{"compound": "α-cristobalite SiO2(101) with 4.9 NH2 per nm²", "system": "reaction N-H* + Ru(tmm)(CO)3 → N-Ru(CO)3(tmm·H)* (Ru(tmm)(CO)3 = tricarbonyl(trimethylenemethane)ruthenium), 1.63 nm² cell, gas at 10 Pa", "method": "transition-state theory on optB88-vdW//r2SCAN+rVV10", "remark": "r2SCAN+rVV10 missed its lab check on sticking probabilities; a lower path may exist; the slab has a lower form; the surface is metastable, as it has a lower form; with estimated vibrations", "Arrhenius activation energy of the reaction from the adsorbed state (250 °C) [eV]": 1.01, "log10 of the rate constant of the reaction from the adsorbed state in s⁻¹ (250 °C)": 2.6, "log10 of the reverse rate constant in s⁻¹ (250 °C)": 5.5, "log10 of the forward rate per site in s⁻¹, ignoring the reverse reaction (250 °C)": -4.6}
{"compound": "bare W(110)", "system": "reaction C5H14NSi* + H2 → SiMe3(NMe2) + H* at a full inhibitor layer of (dimethylamino)trimethylsilane (bound by SiMe3(NMe2) → SiC5H14N* + ½ H2; 2.0 per nm²), 1.48 nm² cell, gas at 10 Pa", "method": "transition-state theory on optB88-vdW//r2SCAN+rVV10", "remark": "r2SCAN+rVV10 missed its lab check on layers' densities and losses; the saddle may be that of another motion", "Arrhenius activation energy of the reaction from the adsorbed state (250 °C) [eV]": 0.27, "log10 of the rate constant of the reaction from the adsorbed state in s⁻¹ (250 °C)": 7.5, "log10 of the reverse rate constant in s⁻¹ (250 °C)": 6.7, "log10 of the reaction probability per collision (250 °C)": -4.3}